Simulation summary

GaN(0001) with three F for every four top Ga atoms, after adsorption of 1.9 HF per nm², 1.05 nm² cell by r²SCAN+rVV10 (remark: a rebuilt layer, which a real surface needn't reach; from a provisional projection; the polar slab has an unscreened field) → pre-modification ⟨ICOHP(N–Ga)⟩ over unbroken backbonds of outward-displaced surface N coordinated by 2 added H -5.80 eV, average ICOHP of the intact N–Ga back bonds after modification for a lifted surface N atom bonded to 2 added H -4.97 eV